LDA+U run on TiRuTaVO8 (space group Imm2) (remark: doubtful: the run may have ended in a false, metastable or unconverged electronic or spin state) finished: DOS within ~0.4 eV of E_F = 0.422 states/eV per atom, largest single-site spin moment (m_max) = 0.000 μ_B
SevenNet-0 (machine-learned potential) run on rhombohedral Mo2Nb2V3 (space group R-3m) (remark: without LO-TO splitting) finished: ω_max(Γ) = 216 cm-1
r2SCAN+SOC run on CrCuAl (space group P4/nmm), Ga substituting for Al, 1 in 8 finished: energy of substitution = 0.4 eV
MS-PBEl run on hexagonal AsGaHf4N2 (space group P-6m2), neutral Ga_Hf (site 2 of 2), 32-atom supercell, referenced to the pure elements (remark: doubtful: it includes the strain energy of another functional's geometry) finished: defect formation enthalpy ΔH_f = 3.1 eV
HSE12s+SOC run on monoclinic CCoLa (space group P2_1/c), (010) surface, film thickness 9.3 Å finished: calculated electronic band gap = 0.0 eV
HSE12 run on orthorhombic cesium tetrabromogallate (CsGaBr4) (space group Pnma) finished: calculated smallest valence-to-conduction band gap at the same k-point = 5.144 eV
rVV10 run on rhombohedral zirconium disulfide (ZrS2) (space group R-3m), sheet, 2 layers thick finished: conduction-band effective mass = 0.50 m_0
HSE12 run on rhombohedral cobalt(II) selenide (CoSe) (space group R3m), Bi_Se, on 1 of 15 sublattice sites finished: DOS within ~0.4 eV of E_F = 0.265 states/eV per atom
MACE-MPA-0 (machine-learned potential) run on Fe2PdNi (space group I4/mmm) finished: K_0 = 161 GPa
GGA-PBEsol run on Nb14WFe (space group P4/mmm), neutral Fe-on-Nb antisite (site 2 of 5), 32-atom cell finished: DOS within ~0.4 eV of E_F = 1.034 states/eV per atom
TM run on orthorhombic ordered In2Si0.5Ge0.5STe2 (space group Amm2) (remark: doubtful: it includes the strain energy of another functional's geometry) finished: energy relative to the composition-weighted average of In2GeSTe2 and In2SiSTe2 in their I4mm forms = -2.970 meV/atom
DD-r2SCANH run on ZnMoO4 (space group P2/c), As substituting for O (2-fold site), 1 in 16 finished: calculated widest band gap in the vicinity of the Fermi level = 2.336 eV, calculated HOMO-LUMO energy gap ΔE_HL = 2.336 eV, total magnetic moment per cell = 1 μ_B, largest single-site spin moment (m_max) = 0.540 μ_B [lab value: undoped ZnMoO4 (wolframite, P2/c): band gap 3.22 eV]
HSE run on AlCo6Fe5, (001) film, thickness ≈ 12 Å, indexed as {110} in the underlying cubic cell, Ir substituted for the outermost Co finished: net magnetization = 2.0 Bohr magnetons per atom
HSE run on tetragonal CaPPd2Si (space group I4mm), (100) surface, film thickness 8.2 Å finished: DOS within ~0.2 eV of E_F = 0.408 states/eV per atom
GGA-PBEsol run on tetragonal CeGe3Ir (space group I4mm), Si_Ge (4-fold site), on 1 of 15 sublattice sites finished: lattice parameter a = 4.360 Å, c lattice constant = 9.959 Å, mean distance between the dopant and its 4 nearest neighbours = 2.499 Å, volumetric strain based on volume per atom = -0.633 %
GGA-PBEsol run on AgBrCl, neutral Br-on-Cl antisite in a sheet, 36-atom cell, from the pure elements finished: defect formation enthalpy ΔH_f = 0.1 eV